Simulation summary

Task: estimate the PBEsol result for orthorhombic InMn₂B₂ (Cmmm) ([001]–[100] shear strain: +5.4%) (remark: doubtful).
Answer: longest distance from In to its first shell of neighbours 2.892 Å

Q: What does PBE give for rhombohedral Zr₆CN₃ (R3) (ε_biax = -3% in the (0001) plane)?
A: The volume is 14.2 Å³/atom.

Q: What does PBEsol give for orthorhombic LaYO3 (Pnma) (remark: doubtful)?
A: The hole mass (harmonic mean over directions) is 2.035 m_e.

Task: estimate the Tersoff (force field) result for monoclinic ordered Ge₀.₃₇₅Si₀.₆₂₅ (Cm) (+2% uniaxial strain parallel to [100]).
Answer: volume 21.2 Å³/atom

Task: estimate the PBE+D3(BJ) result for trigonal Se (P3221) (at 4 GPa).
Answer: change in volume -10.53 %

Task: estimate the WC result for tetragonal GeSb₂Se₄ (I4̄m2) (pressure: 1 GPa).
Answer: volume 25.8 Å³/atom

Task: estimate the PBEsol result for orthorhombic Ni₅PtFeMn (Immm).
Answer: density 10.90 g/cm³, mean distance to the nearest neighbour 2.478 Å, lattice constant a 7.116 Å, lattice constant b 7.163 Å and lattice constant c 7.164 Å

Q: What does PET-OMat-S (machine-learned potential) give for hexagonal Ni₆WTa (P6̄m2)?
A: The lowest optical phonon at the zone centre (negative if imaginary) is 94.77 cm⁻¹.

Task: estimate the HSE06@PBE result for trigonal ZnCdMg₂O₄ (P3m1) (P3m1 configuration, 40% heteroatomic pairs).
Answer: calculated band gap 2.40 eV

Task: estimate the PBEsol result for Si2GeO6 (C222) (+2.25% biaxial strain in the (001) plane).
Answer: calculated band gap 4.48 eV

Q: What does PET-OMat-S (machine-learned potential) give for a two-dimensional structure of Ga₂AlIn₃Se₆ (in-plane ε_xx = ε_yy = +2.4%)?
A: The energy relative to the unstrained cell is 8.268 meV/atom and the mean in-plane stress, positive in tension is 1.546 N/m.

Q: What does PBEsol give for CoAl2 (P-3m1) (at 2 GPa)?
A: The density of states within about 0.2 eV of the Fermi level is 0.612 states/eV per atom, the spin polarisation near the Fermi level is -2.20 % and the largest spin moment on one atom is 0.402 μB.

Q: What does PBEsol give for tetragonal ordered Cd₀.₂₅Mg₀.₇₅O (P4̄m2)?
A: The formation energy is -2.25 eV/atom.

Task: estimate the LDA result for tetragonal VHfN₂ (P4/mmm) (moments aligned ferromagnetically) (remark: doubtful).
Answer: largest spin moment on one atom 0.780 μB

Task: estimate the PBE0 result for cubic Cd₃Na₂Te₄ (P4̄3m).
Answer: calculated band gap 2.62 eV

Q: What does PBE give for tetragonal Rb₂HI (P4/mmm) (pressure: 1 GPa)?
A: The calculated band gap is 2.80 eV.